Simulation summary

(2×1)-O/Mo(110) with 1/2 ML of O at 3-fold sites, reaction Ru(EtCp)2 → C14H17Ru* + H* (by C-H scission, with the H going to the surface's O; Ru(EtCp)2 = bis(ethylcyclopentadienyl)ruthenium), 1.12 nm² surface unit cell by optB88-vdW//r²SCAN+rVV10 (remark: r2SCAN+rVV10 missed its lab check on barriers; crowded by its periodic images) -> surface reaction barrier starting from the adsorbed state 0.61 eV, E$_{TS}$ relative to the separated reactants -0.56 eV
amorphous SiO2 with 4.1 OH per nm², reaction O-H* + Ru(EtCp)2 → O-Ru(EtCp)* + EtCpH (Ru(EtCp)2 = bis(ethylcyclopentadienyl)ruthenium) at a full inhibitor layer of 1,3-dimethylimidazol-2-ylidene (bound by IMe + H* → C5H9N2*; 0.7 per nm²), 1.45 nm² cell, gas at 10 Pa by transition-state theory on r²SCAN+rVV10 (remark: not checked against measurements; one patch of a glass that a learned potential made; the product can fall back, so it assumes a further step that takes 1 s; the slab has a lower form; with estimated vibrations) -> log10(r$_{net}$ / s⁻¹) per site at 250 °C, competing reactions neglected -14.7, log10(r$_{net}$ / s⁻¹) per site at 350 °C, competing reactions neglected -12.1
wurtzite CoO(0001) with 5.7 bridging OH per nm² (a model of cobalt's native oxide), reaction C4H9O3P* + H* + H2O → BuPO3H2 + OH* at a full inhibitor layer of butylphosphonic acid (bound by BuPO3H2 → PC4H10O3* + H*; 2.8 per nm²), 1.40 nm² cell by r²SCAN+rVV10 (remark: an unconfirmed saddle) -> lower bound for the imaginary normal-mode frequency of the first-order saddle point 73 cm^-1
amorphous HfO$_2$ surface with an OH density of 6.7 nm⁻², reaction O-H* + Hf(NO3)4 → O-Hf(NO3)3* + HNO3 at a full inhibitor layer of acetic acid (bound by AcOH + OH* → C2H3O2* + H2O; 6.7 per nm²), less one molecule per cell,, 1.19 nm² slab cell, gas phase at 10 Pa by transition-state theory on ωB97M-V//r²SCAN+rVV10 (remark: not checked against measurements; a surface atom is drawn up, over an unknown barrier; from a constrained structure, not a true saddle; one patch of a glass that a learned potential made; with estimated vibrations) -> Arrhenius parameter E$_a$ for the rate constant from the adsorbed state at 250 °C 1.17 eV, log10[k(250 °C)/s⁻¹] for the adsorbed precursor state reacting 1.8, log10(k$_{rev}$/s⁻¹) at 250 °C 9.0, log10 of the reaction probability at 250 °C -3.3
hydroxylated hexagonal La$_2$O$_3$(0001) (10.0 OH/nm²), reaction O-H* + Ru(EtCp)2 → O-Ru(EtCp)* + EtCpH (Ru(EtCp)2 = bis(ethylcyclopentadienyl)ruthenium) at a full inhibitor layer of butanethiol (bound by BuSH + OH* → C4H9S* + H2O; 5.8 per nm²), 1.20 nm² slab cell, gas phase at 10 Pa by transition-state theory on r²SCAN+rVV10 (remark: not checked against measurements; crowded by its periodic images; from a constrained structure, not a true saddle; the slab has a lower form; the surface has many forms, and lower ones may exist; with estimated vibrations) -> log10 of the attempt frequency for reaction from the adsorbed state in s⁻¹ at 250 °C 12.8, log10[k(250 °C)/s⁻¹] for the adsorbed precursor state reacting -107.6
bare W(110) slab, tetrakis(dimethylamido)hafnium adsorbed on a full inhibitor layer of 1-hexene (bound by BuCHCH2 → C6H11* + ½ H2; 3.4 per nm²), less one molecule per cell,, 1.48 nm² surface unit cell by transition-state theory on rev-vdW-DF2//r²SCAN+rVV10 (remark: not checked against measurements; with estimated vibrations) -> Arrhenius desorption activation energy of the intact molecule at 250 °C 0.68 eV, log10 k$_{des}$ (k$_{des}$ in s⁻¹) for desorption of the intact molecule at 150 °C 11.0, log10 k$_{des}$ (k$_{des}$ in s⁻¹) for desorption of the intact molecule at 250 °C 12.6
bare Cu(111) slab, reaction HfCp(NMe2)3 → Hf(C5H5)(NMe2)2* + NMe2* (HfCp(NMe2)3 = (cyclopentadienyl)tris(dimethylamido)hafnium) at a full inhibitor layer of butyltrihydroxysilane (bound by Si(nBu)(OH)3 → SiC4H11O3* + ½ H2; 5.4 per nm²), 1.48 nm² surface unit cell by rev-vdW-DF2//r²SCAN+rVV10 (remark: not checked against measurements; a surface atom is drawn up, over an unknown barrier; from a constrained structure, not a true saddle; its electronic state is in doubt; the reference layer relaxed to a lower form) -> E$_{TS}$ relative to the separated reactants 2.95 eV, surface reaction barrier starting from the adsorbed state 3.43 eV, E$_{TS}$(inhibited) − E$_{TS}$(uninhibited), each at its best site 3.15 eV
amorphous Al$_2$O$_3$ surface with 7.2 F atoms per nm², methoxo(methyl)bis(methylcyclopentadienyl)hafnium adsorbed, 2.22 nm² slab cell, gas phase at 10 Pa by transition-state theory on optB88-vdW//r²SCAN+rVV10 (remark: not checked against measurements; one patch of a glass that a learned potential made; the slab has a lower form) -> log10 of the equilibrium fractional coverage by the intact molecule at 250 °C, ignoring reactions 0.0
bare Ru(0001) slab, reaction Ru(tmm)(CO)3 → Ru(tmm)(CO)2* + CO* (Ru(tmm)(CO)3 = tricarbonyl(trimethylenemethane)ruthenium) at a full inhibitor layer of (tert-butyl)(dimethylamino)dimethylsilane (bound by SiMe2(tBu)(NMe2) → SiC8H20N* + ½ H2; 1.9 per nm²), 1.57 nm² slab cell, gas phase at 10 Pa by transition-state theory on r²SCAN+rVV10 (remark: not checked against measurements; from a constrained structure, not a true saddle; the inhibitors move aside, over an unknown barrier; the rate leaves out the wait in a deeper state, so may be far too fast; the top may be a constrained point on the way into the layer; with estimated vibrations) -> log10 of the attempt frequency for reaction from the adsorbed state in s⁻¹ at 250 °C 12.1, log10[k(250 °C)/s⁻¹] for the adsorbed precursor state reacting -2.1
clean C54-TiSi$_2$(001) surface, reaction C4H10O3P* + H2 → BuPO3H2 + H* at a full inhibitor layer of butylphosphonic acid (bound by BuPO3H2 → PC4H10O3* + H*; 3.8 per nm²), 1.57 nm² surface unit cell by optB88-vdW//r²SCAN+rVV10 (remark: r2SCAN+rVV10 missed its lab check on layers' densities and losses; a higher saddle may lie on the way; the slab has a lower form) -> surface reaction barrier starting from the adsorbed state 0.84 eV, E$_{TS}$ relative to the separated reactants 0.79 eV
β-Si3N4(0001) with 6.0 OH and 6.0 NH per nm², carrying the product of O-H* + Ru(EtCp)(dmpd) → O-Ru(EtCp)* + Hdmpd, reaction Ru(EtCp)* + H2 → RuH* + EtCpH, 1.50 nm² surface unit cell by r²SCAN+rVV10 (remark: not checked against measurements; a structure isn't fully relaxed; the reference surface relaxed to a lower form; the slab has a lower form) -> reaction energy from the separated reactants to the separated products 3.66 eV, product desorption energy 3.56 eV
amorphous Ta$_2$O$_5$ surface with an OH density of 4.7 nm⁻², reaction O-H* + Ru(cymene)(chd) → O-Ru(chd)(cymene·H)* (Ru(cymene)(chd) = (1,3-cyclohexadiene)(p-cymene)ruthenium), 1.27 nm² slab cell, gas phase at 10 Pa by transition-state theory on optB88-vdW//r²SCAN+rVV10 (remark: r2SCAN+rVV10 missed its lab check on sticking probabilities; a lower path may exist; one patch of a glass that a learned potential made; the slab has a lower form; with estimated vibrations) -> log10[k(250 °C)/s⁻¹] for the adsorbed precursor state reacting -1.1
bare NiAl(110), reaction MoO2Cl2 → MoO2Cl* + Cl* at a full inhibitor layer of aniline (bound by aniline → C6H6N* + ½ H2; 4.3 per nm²), 0.92 nm² cell by rev-vdW-DF2//r²SCAN+rVV10 (remark: not checked against measurements; from a constrained structure, not a true saddle; the inhibitors move aside, over an unknown barrier; the top may be a constrained point on the way into the layer) -> E$_{TS}$ relative to the separated reactants 1.31 eV, E$_{TS}$(inhibited) − E$_{TS}$(uninhibited), each at its best site 3.49 eV
AlN(0001), with NH2 on three in four of the top Al atoms and NH3 on the rest, carrying the product of Mo(C6H6)2 → Mo(C6H6)* + C6H6, H2 adsorbed, 1.00 nm² surface unit cell by rev-vdW-DF2//r²SCAN+rVV10 (remark: not checked against measurements; the polar slab has an unscreened field; the precursor's own reaction is doubtful) -> non-dissociative adsorption energy (negative if bound) -0.05 eV
amorphous MoO3 with 4.1 OH per nm² (a model of molybdenum's native oxide), carrying the product of Ru(chd)(CO)3 → Ru(chd)(CO)2* + CO, reaction Ru(chd)(CO)2* + H2 → RuH(chd)(CO)2* + H* (with that H on an atom that held the fragment), 1.46 nm² cell, gas at 10 Pa by transition-state theory on HSE06-D3(BJ)//r²SCAN+rVV10 (remark: not checked against measurements; a spin crossing wasn't calculated; one patch of a glass that a learned potential made; the precursor's own reaction is doubtful) -> log10(k$_{rev}$/s⁻¹) at 250 °C 0.7
bare Rh(111) slab, reaction HfCl4 → HfCl3* + Cl* at a full inhibitor layer of butanethiol (bound by BuSH → C4H9S* + ½ H2; 7.0 per nm²), 0.99 nm² slab cell, gas phase at 10 Pa by transition-state theory on rev-vdW-DF2//r²SCAN+rVV10 (remark: not checked against measurements; a surface atom is drawn up, over an unknown barrier; from a constrained structure, not a true saddle; its electronic state is in doubt; r2SCAN+rVV10's magnetism here may be an artefact; the final products' energy is unknown; the top may be a constrained point on the way into the layer; with estimated vibrations) -> log10(r$_{net}$ / s⁻¹) per site at 150 °C, competing reactions neglected -65.1, log10(r$_{net}$ / s⁻¹) per site at 250 °C, competing reactions neglected -52.8, log10(r$_{net}$ / s⁻¹) per site at 350 °C, competing reactions neglected -44.4
clean TiN(100) surface, reaction Ru(EtCp)(NC4H4) → Ru(EtCp)* + NC4H4* (Ru(EtCp)(NC4H4) = (ethylcyclopentadienyl)(pyrrolyl)ruthenium) at a full inhibitor layer of acetic acid (bound by AcOH → C2H3O2* + ½ H2; 5.6 per nm²), 1.78 nm² slab cell, gas phase at 10 Pa by transition-state theory on r²SCAN+rVV10 (remark: not checked against measurements; a surface atom is drawn up, over an unknown barrier; from a constrained structure, not a true saddle; its electronic state is in doubt; the final products' energy is unknown; the inhibitors move aside, over an unknown barrier; with estimated vibrations) -> log10(r$_{net}$ / s⁻¹) per site at 150 °C, competing reactions neglected -65.3, log10(r$_{net}$ / s⁻¹) per site at 250 °C, competing reactions neglected -53.1, log10(r$_{net}$ / s⁻¹) per site at 350 °C, competing reactions neglected -44.7
bare Pt(111) slab, tetrakis(dimethylamido)hafnium adsorbed on a full inhibitor layer of butanal (bound by butanal → C4H7O* + ½ H2; 5.4 per nm²), 1.67 nm² surface unit cell by transition-state theory on optB88-vdW//r²SCAN+rVV10 (remark: not checked against measurements; the reference layer relaxed to a lower form; with estimated vibrations) -> log10 k$_{des}$ (k$_{des}$ in s⁻¹) for desorption of the intact molecule at 150 °C 10.8, log10 k$_{des}$ (k$_{des}$ in s⁻¹) for desorption of the intact molecule at 250 °C 12.4
hydroxylated monoclinic ZrO$_2$($\bar{1}$11) with 4.5 bridging OH nm⁻², bis(acetylacetonato)dioxomolybdenum adsorbed, 1.33 nm² slab cell, gas phase at 10 Pa by transition-state theory on rev-vdW-DF2//r²SCAN+rVV10 (remark: not checked against measurements; includes a rearrangement of the surface) -> log10 of the equilibrium fractional coverage by the intact molecule at 250 °C, ignoring reactions -1.7
uncovered cubic TaN(100) in a distorted form, tris(acetylacetonato)ruthenium adsorbed, 1.54 nm² surface unit cell by rev-vdW-DF2//r²SCAN+rVV10 (remark: not checked against measurements; a structure isn't fully relaxed; crowded by its periodic images; its electronic state is in doubt; the adsorbed molecule has a nearly broken bond; the ideal slab's distortion is peculiar to this cell) -> non-dissociative adsorption energy (negative if bound) -6.11 eV
disordered RuO$_2$ adlayer on Ru(0001) with surface OH coverage of 3.8 per nm² (model of native RuOx on Ru), tris(acetylacetonato)ruthenium adsorbed, 1.57 nm² slab cell, gas phase at 10 Pa by transition-state theory on rev-vdW-DF2//r²SCAN+rVV10 (remark: not checked against measurements; its electronic state is in doubt; one patch of a glass that a learned potential made) -> log10 of the equilibrium fractional coverage by the intact molecule at 250 °C, ignoring reactions -4.7
Si$_{0.5}$Ge$_{0.5}$(100) terminated with OH on the Si atom and H on the Ge atom of every dimer, on alternate sides of the row, reaction Ru(tmm)(CO)3 → Ru(tmm)(CO)2* + CO (Ru(tmm)(CO)3 = tricarbonyl(trimethylenemethane)ruthenium), 1.22 nm² surface unit cell by r²SCAN+rVV10 (remark: not checked against measurements; one random arrangement of the alloy) -> reaction energy to the adsorbed products, relative to the separated reactants 0.63 eV, reaction energy from the separated reactants to the separated products 0.93 eV, product desorption energy 0.30 eV
bare Ir(111), reaction HfCp(NMe2)3 → Hf(NMe2)3* + C5H5* (HfCp(NMe2)3 = (cyclopentadienyl)tris(dimethylamido)hafnium), 1.02 nm² cell by RPBE//r²SCAN+rVV10 (remark: r2SCAN+rVV10 missed its lab check on barriers; crowded by its periodic images; the adsorbed molecule has a nearly broken bond) -> surface reaction barrier starting from the adsorbed state 1.41 eV
amorphous TiO$_2$, 4.1 OH per nm², after the RuCp2 reaction O-H* + RuCp2 → O-Ru(C$_5$H$_5$)* + CpH, reaction Ru(C5H5)* + H2 → RuH* + CpH, 1.46 nm² slab cell, gas phase at 10 Pa by transition-state theory on rev-vdW-DF2//r²SCAN+rVV10 (remark: not checked against measurements; a higher saddle may lie on the way; includes a rearrangement of the surface; one patch of a glass that a learned potential made; the adsorbed and transition states count from slightly different forms of the surface; the reference surface relaxed to a lower form; with estimated vibrations) -> log10[k(250 °C)/s⁻¹] for the adsorbed precursor state reacting 0.5